When gaseous Rh(NH2)(chd) (name: amido(1,3-cyclohexadiene)rhodium) is calculated with G0W0@ωB97X-D3(BJ)//ωB97X-D3(BJ) (remark: not checked against measurements), the BE of occupied level 1 (levels counted from the highest, degeneracies grouped) is 7.6 eV, the BE of occupied level 2 (levels counted from the highest, degeneracies grouped) is 7.9 eV, the BE of occupied level 3 (levels counted from the highest, degeneracies grouped) is 8.2 eV, the BE of occupied level 4 (levels counted from the highest, degeneracies grouped) is 8.5 eV, the BE of occupied level 5 (levels counted from the highest, degeneracies grouped) is 9.3 eV and the BE of occupied level 6 (levels counted from the highest, degeneracies grouped) is 10.1 eV. We ran G0W0@ωB97X-D3(BJ)//ωB97X-D3(BJ) on gaseous LaMe2(OH) (name: hydroxodimethyllanthanum) (remark: not checked against measurements) and found that its BE of occupied level 1 (levels counted from the highest, degeneracies grouped) is 8.1 eV, its BE of occupied level 2 (levels counted from the highest, degeneracies grouped) is 8.2 eV, its BE of occupied level 3 (levels counted from the highest, degeneracies grouped) is 10.8 eV, its BE of occupied level 4 (levels counted from the highest, degeneracies grouped) is 12.7 eV, its BE of occupied level 5 (levels counted from the highest, degeneracies grouped) is 14.8 eV and its BE of occupied level 6 (levels counted from the highest, degeneracies grouped) is 20.3 eV. When gaseous La(allyl)3 (name: tris(allyl)lanthanum) is calculated with G0W0@ωB97X-D3(BJ)//ωB97X-D3(BJ) (remark: not checked against measurements), the BE of occupied level 1 (levels counted from the highest, degeneracies grouped) is 7.3 eV, the BE of occupied level 2 (levels counted from the highest, degeneracies grouped) is 7.6 eV, the BE of occupied level 3 (levels counted from the highest, degeneracies grouped) is 10.7 eV, the BE of occupied level 4 (levels counted from the highest, degeneracies grouped) is 11.4 eV, the BE of occupied level 5 (levels counted from the highest, degeneracies grouped) is 12.7 eV and the BE of occupied level 6 (levels counted from the highest, degeneracies grouped) is 13.1 eV. We ran G0W0@ωB97X-D3(BJ)//ωB97X-D3(BJ) on gaseous SnCl2I2 (name: dichlorodiiodotin) and found that its BE of occupied level 1 (levels counted from the highest, degeneracies grouped) is 10.4 eV.